compound, space group, method, result
BaY2Zn6, "P6/mmm, No. 191", DFT (r2SCAN), plasma frequency 4.13 eV; rms Fermi velocity 4.94 ×10⁵ m/s; resistivity times mean free path 15.5 ×10⁻¹⁶ Ω m²; lowest plasma frequency 3.86 eV; highest plasma frequency 4.62 eV; resistivity times mean free path along best axis 11.2 ×10⁻¹⁶ Ω m²
BaCuMg2S4, "Cmcm, No. 63", DFT (r2SCAN), field gradient Vzz (Ba) -3.43 ×10²¹ V/m²; field gradient's asymmetry (Ba) 0.77; quadrupole coupling size (Ba) 19.6 MHz; highest NQR line (Ba) 10.7 MHz; field gradient Vzz (Cu) -3.31 ×10²¹ V/m²; field gradient's asymmetry (Cu) 0.78
MnFePtAl, "F-43m, No. 216", r²SCAN + spin-orbit coupling, "orbital moments (spins along a, Mn) 0.017 μB; orbital moments (spins along a, Fe) 0.043 μB; orbital moments (spins along a, Pt) 0.029 μB; orbital moments (spins along a, Al) 0.003 μB"
Hf10Ga3Sb3, P-62m, DFT (r2SCAN), states at the Fermi level per eV per atom of its element (Hf 5d) 0.60; states at the Fermi level per eV per atom of its element (Ga 4s) 0.008; states at the Fermi level per eV per atom of its element (Ga 4p) 0.095; states at the Fermi level per eV per atom of its element (Sb 5s) 0.007; states at the Fermi level per eV per atom of its element (Sb 5p) 0.069
Mg2Pt3Zn2, C2/m, DFT (r2SCAN), mean Bader basin volume (Mg) 5.4 Å³; mean Bader basin volume (Pt) 25.0 Å³; mean Bader basin volume (Zn) 13.9 Å³
CoGaAlO4, P41, r²SCAN+U, electron mass (in the ab plane) 0.35 m_e; electron mass (along c) 0.36 m_e
Ba2CuMgV2F14, "C2/c, No. 15", r²SCAN+U, nearest neighbours (V–F) 1.89 Å; nearest neighbours (Cu–F) 1.92 Å; nearest neighbours (Mg–F) 2.07 Å; nearest neighbours (Ba–F) 2.64 Å
Ca3Mg4Sn4, "Immm, No. 71", DFT (r2SCAN), permittivity at 633 nm (ε1) 26; permittivity at 633 nm (ε2) 27